Calculated properties

When a top Hf atom (originally bonded to 4 O and 3 Cl) carrying 1 dmpe (dmpe = 1,2-bis(dimethylphosphino)ethane) on Cl-covered monoclinic HfO$_{2}$($\bar{1}$11), 9.2 Cl atoms/nm² (1.31 nm² surface cell) is calculated with r2SCAN+rVV10 (remark: includes the strain of a crowded layer), the Bader charge of the Hf atom is 2.36 e, the total Bader charge of the ligands is 0.37 e, the outward displacement of the Hf atom is 3.87 Å, the length of the Hf atom's shortest bond to the surface is 2.50 Å and the number of the Hf atom's remaining bonds to the surface is 3.

We ran LAK on Hf on Mo's site in a stack of monoclinic HfO2(010) between Mo(110) electrodes with 5.6 more O per nm² (in the electrode's outer plane at interface 1, at a site bonded to 9 Mo + 2 O, 9.4×10¹³ per cm²) (remark: one site in one model) and found that its Bader charge of the Hf atom is 1.78 e.

When a top Hf atom (originally bonded to 6 F; already out on the surface, 6.3 Å from its lattice site) carrying 1 NH3 on fluorinated ($\bar{1}$11)-oriented slab of monoclinic HfO$_{2}$ with 18.3 × 10¹⁴ fluorine atoms per cm² (rebuilt surface geometry, in-plane cell area 1.31 nm²) is calculated with r2SCAN+rVV10 (remark: the surface has many rebuilt forms, and lower ones may exist; the surface is metastable, as it has a lower form), the Bader charge of the Hf atom is 2.84 e, the total Bader charge of the ligands is 0.16 e, the outward displacement of the Hf atom is -0.58 Å, the length of the Hf atom's shortest bond to the surface is 2.11 Å and the number of the Hf atom's remaining bonds to the surface is 4.